Computed values

When Mo₂WO₉ (Cmmm, orthorhombic) is calculated with PBEsol+U (remark: doubtful: it includes the strain energy of another functional's geometry), the energy of mixing from WO3 and MoO3 in the P6/mmm structure is 0.376 meV/atom.